DFT results

Compound	Space group	System	Method	Remark	Calculated band gap [eV]
SnCuYS3	P21/m	(001) in-plane biaxial strain of -1.5%	DD-RSH-CAM+SOC	-	2.22
MnRb2CsO4	I-4	-	GW (G0W0@r2SCAN)	-	2.97
Ir6CoRu	P4/mmm	at 2.5 gigapascals	r²SCAN	-	0.00
Zn3Hg3S2Se4	P3m1	-	SCAN0	-	1.44
TiHf2VO8	C222	+2% biaxial strain in the (100) plane	WC	-	0.00
AlCr8	I4/mmm	+0.5% [001] uniaxial strain	GGA-PBEsol	-	0.00
BiIn2AgSe2	I-4m2	-	r²SCAN	-	0.00
Mn2CaO3	Cmmm	using the CaCu2O3 cell parameters	HSE	-	0.00
Pb2CdS3	I4/mmm	-	HSE	-	0.84
Sn2Zr3HfAs2	P3m1	-	optB86b-vdW	-	0.00
antiperovskite Co4N	-	(001) in-plane biaxial strain of +1.5%	AM05	-	0.00
ZrCu2Tl2Se4	C2/m	-	HSE	-	0.94
Tl2SeCl4Br2	I4/mmm	(001) in-plane biaxial strain of +1.5%	DSH	-	3.58
CuRbCs4Sb2	R-3m	-	HSE	-	1.19
SnCdK2I6	R3	-	DD-RSH-CAM	-	2.33
Y4CaSrO8	F-43m	(001) in-plane biaxial strain of -0.8%	GGA-PBEsol	-	4.04
Bi2AsSe2	C2/m	-	SOGGA	-	0.00
PbCuInS3	Cmcm	-	DFT-LDA	doubtful: the k-points may have missed a band edge, or a crossing of bands	0.49
PN9	R-3	-	rev-vdW-DF2	-	3.04
AgAuNiSn	P3m1	-	HSEsol	-	0.00
CoLaSb	I41md	using the LaCoAs cell parameters	GGA-PBEsol	-	0.00
Pb4Mg3S3Se4	R3m	sheared by +2.25% between the [11-20] and [0001] axes	HSE	-	0.70
NbTaSc2O8	Pnc2	(001) in-plane biaxial strain of +2.4%	r²SCAN	-	3.28
Cs2BaTe2	Ibam	-	HSE	-	2.65